Computed values

formula  symmetry  case  method  remark  energy of substitution [eV]
BiRhF6  R-3  Ru substituting for Rh, 1 in 4  HSE  doubtful: it relaxed to a cell whose proportions differ from the given one's by over 8%  -0.11
NaBS2  R-3c  As substituting for S (2-fold site), 1 in 24  GGA-PBEsol  -  2.73
Si5C  P2/m  As substituting for C (As_{C}), 1 in 4  r²SCAN  -  -1.30
TiHf2TaSe8 (titanium hafnium tantalum selenide)  C2/m  Te substituting for Se (Te_{Se}) (next to 1 Hf and 2 Ta), 1 in 24  TM  doubtful: it includes the strain energy of another functional's geometry  0.75
DyCu4Al8 intermetallic  C2/m  Pd substituting for Cu (Pd_{Cu}), 1 in 8  GGA-PBEsol  -  -1.55
RhBiSe (rhodium bismuth selenide)  P213  Pt substituting for Rh (Pt_{Rh}), 1 in 8  HSE  doubtful: it includes the strain energy of another functional's geometry  0.61
LaSc2O4  I41/amd  In substituting for Sc, 1 in 8  HSE  -  0.94
La2Pt3HfGe4 (lanthanum platinum hafnium germanide)  C222  As substituting for Ge (As_{Ge}) (site 1 of 3), 1 in 12  r²SCAN  -  0.10
GeSb4Se4  P-3m1  As substituting for Ge (As_{Ge}), 1 in 4  MACE-MPA-0 (machine-learned potential)  doubtful: it includes the strain energy of another functional's geometry  0.68
RaSrHfSnO6  F-43m  Cs substituting for Ra (Cs_{Ra}), 1 in 4  PET-MAD-S 1.6 (machine-learned potential)  -  3.27
InSbO3  R3m  Ge substituting for Sb (Ge_{Sb}), 1 in 7  HSE  -  1.09
Ti4MoC5 (titanium molybdenum carbide)  R-3m  W substituting for Ti (W_{Ti}) (site 1 of 2), 1 in 16  PET-MAD-S 1.6 (machine-learned potential)  -  1.53
VNbCSn  P-3m1  Mo substituting for vanadium (Mo_{V}), 1 in 8  HSE  -  0.90
Ca2SnO4  Pbam  As substituting for Sn, 1 in 4  DFT-LDA  doubtful: it includes the strain energy of another functional's geometry  2.50
SrTiSi2O7  Cmcm  Sb substituting for Si (Sb_{Si}), 1 in 8  HSE  -  6.88
6R-TaSe2  R3m  Y substituting for Ta (Y_{Ta}) (site 1 of 2), 1 in 8  rVV10  -  -1.67